With LAK on r2SCAN geometries, we obtain for an O atom (bonded to 3 In; 1.69 Å from the defect) at interstitial H (charge +1; as a hydroxyl; nearest metals In at 2.6 Å, In at 2.6 Å, In at 2.8 Å, In at 2.9 Å and In at 3.1 Å) in non-crystalline In–Ga–Zn oxide with [In]:[Ga]:[Zn] = 3:1:1 (remark: such values missed their lab check; a learned potential made the glass) a quadrupole coupling C_Q of ¹⁷O of 3.83 MHz. Calculations on the vacancy-vacancy pair (V_Si–V_Si) in 4H-silicon carbide (P6_3mc) (on the hexagonal site of Si and the hexagonal site of Si, net spin 6 μB at charge -2 and 5 μB at charge -3, in a metastable form at charge -2) with HISS (remark: the same atoms are lower as another defect; the spin is unsure; the pair isn't bound at some charges; from an extrapolated curve; such barriers missed their lab check, and real ones can be far lower) yield a classical capture barrier from the configuration-coordinate curves (electron capture at charge -2) of 0.85 eV.